According to PW91, the (10$\bar{1}$0) SrCa$_2$F$_6$ surface (P$\bar{3}$m1) (13.6 Å film) has an ionization energy of 6.7 eV. At the PBE level, the (1 0 0) Pb$_6$S$_5$Se surface (C2/m) (6.4 Å film) shows an ionization energy of 4.3 eV. According to rev-vdW-DF2, the (100) surface of Sr2TiSnO6 (I4/m) (11.2 Å film) has an ionization energy of 6.5 eV. According to HSE06@PBE, the (1 0 0) ordered Si$_{0.5}$Ge$_{0.5}$O$_2$ surface (P$\bar{4}$2$_1$m) (6.5 Å film) has an ionization energy of 9.8 eV. At the LDA+SOC level, a 2D sheet of MoSeS (Pm) (2 layers) (remark: doubtful) shows an ionization energy of 5.4 eV. According to PBE, the (0 0 1) trirutile MgTa$_2$O$_6$ surface (4.6 Å film) has an ionization energy of 7.4 eV. At the LDA level, the (0 1 0) In$_2$Al$_2$BAs$_5$ surface (Cm) (7.9 Å film) shows an ionization energy of 5.2 eV. According to PBE+D3, a (0 0 1) slab of cassiterite (SnO$_2$) (4.8 Å film) has an ionization energy of 6.2 eV. Experiment gives SnO2 (P42/mnm) an ionisation energy of 7.9 eV (valence band maximum relative to vacuum).